Computed values

1. Ni3Zn4 (P63/m): WC mean density of states in a window of roughly ±0.4 eV centred on EF 0.577 states/eV per atom
2. Ti2Ni3Cu3 (R32): hybrid DFT (HSE06) mean density of states in a window of roughly ±0.2 eV centred on EF 0.323 states/eV per atom
3. SrPb2Te2Se (Immm): DFT (r2SCAN) Debye temperature ΘD from the average sound velocity 188.9 K
4. Zr8Cu (I4/mmm), (100) surface, 14.2 Å thin film: DFT (r2SCAN) surface energy γ 1.80 J m-2
5. Ag7Cu (Cmmm), (100) surface, 15.5 Å thin film: DFT (LDA) workfunction 4.71 eV
6. CdZn5S4Te2 (P3m1), neutral Te-on-Zn antisite (site 4 of 5), 36-atom cell, from the pure elements: DFT (r2SCAN) E_f 3.18 eV
7. HfSnGe2O8 (Cmmm), sulfur incorporated on the oxygen sublattice (next to 2 Ge and 1 Hf), 1 out of 32: hybrid DFT (HSE06) computed largest gap near EF 2.731 eV, computed highest occupied to lowest unoccupied eigenvalue gap 2.731 eV
8. K2PdF3Cl (Amm2), indium incorporated on the palladium sublattice, 1 out of 4: WC (remark: doubtful: it includes the strain energy of another functional's geometry) substitution energy E_sub -1.78 eV
9. CaLa2SnN (P2/m), carbon incorporated on the nitrogen sublattice, 1 out of 6: DFT (LDA) (remark: doubtful: it includes the strain energy of another functional's geometry) substitution energy E_sub 3.43 eV
10. Ti2Nb3N5 (C2/m), (010) surface, 4.3 Å thin film: DFT (r2SCAN) ⟨dNN⟩ 2.082 Å, film thickness measured between the outermost atomic centers 2.490 Å, closest atom–atom distance 2.048 Å
11. LaVN2 (P3121), (10-10) surface, 16.0 Å thin film: DFT-PBEsol mean density of states in a window of roughly ±0.2 eV centred on EF 0.578 states/eV per atom, spin polarisation in the vicinity of the Fermi level -0.85 %
12. BaSr2GaO4F (I4/mcm), lead incorporated on the gallium sublattice, 1 out of 4: vdW-DF-cx total magnetic moment per cell 1.003 μ_B, maximum local spin moment 0.157 μ_B
13. PdAu3 (P63/mmc), (0001) surface, 9.4 Å thin film: hybrid DFT (HSE06) computed Eg 0.00 eV
14. Sr2FePtSn6 (Amm2): SevenNet-0 (machine-learned potential) formation energy -0.46 eV atom⁻¹
15. Mn2TiSe4 (P1), antimony incorporated on the selenium sublattice (next to 3 Mn and 1 Ti), 1 out of 20: SevenNet-l3i5 (machine-learned potential) substitution energy E_sub 1.52 eV
16. kagome-staircase Ni3V2O8, indium incorporated on the nickel sublattice (site 2 of 2), 1 out of 6: PBEsol+DMFT max. long-lived d moment (PM state) 1.842 μ_B, maximum instantaneous local moment of a d shell 1.891 μ_B
17. BaAg2SiSe2Te2 (C2): hybrid DFT (HSE06) lattice parameter along the a axis 10.23 Å, unit-cell parameter b 8.566 Å, unit cell dimension c 7.273 Å, volumetric mass density 5.563 g/cm3, ⟨dNN⟩ 2.580 Å, conventional unit cell angle β 131.9 deg
18. Al3NAsSb (Cm), neutral N vacancy (site 1 of 2), 36-atom cell, from the pure elements: SevenNet-l3i5 (machine-learned potential) E_f 2.44 eV
19. ZrSn2S2Se4 (C2/m), sheet, 1 layer: HSE06+D3 energy of cleavage 0.22 J m-2
20. LaY2Ni2Au2 (P-1): MACE-MPA-0 (machine-learned potential) G_VRH 23.33 GPa, Young's modulus E in the Hill approximation 63.25 GPa, highest Γ-point phonon frequency of the simulation cell 212.0 cm^-1, mixing enthalpy with respect to C2/m La3Ni2Au2 and C2/m Y3Ni2Au2 10.82 meV/atom, Poisson's ratio (Hill) 0.356, aggregate compressional wave velocity VP 3.450 km/s
21. SrGaP (Pnma), (010) surface, 9.1 Å film: hybrid DFT (HSE06) (remark: doubtful: it includes the strain energy of another functional's geometry) surface energy γ 0.84 J m-2
22. HfB (Cmcm), (001) surface, 6.4 Å thin film: HISS workfunction 3.17 eV
23. Sr2CuO3 (Immm), boron incorporated on the copper sublattice, 1 out of 5: DFT-PBEsol (remark: doubtful: the average over energy may be far from the value at the Fermi level itself, and can even change the other way) mean density of states in a window of roughly ±0.4 eV centred on EF 0.110 states/eV per atom
24. ScAlO3 (P21/m), (010) surface, 11.3 Å thin film: hybrid DFT (HSE06) conduction band minimum below the vacuum level 1.40 eV